{"formula": "hydroxylated (1̄11) face of monoclinic-phase HfO₂ bearing 2.3 terminal and 2.3 bridging OH groups per square nanometer", "case": "C atom (bonded to 3 H and O; C-O 1.39 Å) of intact adsorbed Ti(OMe)4, surface coverage 0.76 nm⁻²", "xc": "PBEsol ΔSCF on r2SCAN+rVV10 geometries", "remark": "its lab check passed, but had no case like this; a bond of the surface opens", "C 1s BE (vs. E_vac of the adsorbate-free surface, one-point calibration to experiment) [eV]": 292.57}
{"formula": "low-cristobalite SiO₂ (101) facet carrying trimethylsilyloxy groups at 2.4/nm² and OH at 2.4/nm²", "case": "C atom (in a molecule with no bond to the surface; bonded to H, 2 C and Zr; one of 5 alike) of intact adsorbed ZrCp(NMe2)3, surface coverage 0.61 nm⁻²", "xc": "PBEsol ΔSCF on r2SCAN+rVV10 geometries", "remark": "its lab check passed, but had no case like this; one of several forms of this termination", "C 1s BE (vs. E_vac of the adsorbate-free surface, one-point calibration to experiment) [eV]": 289.14}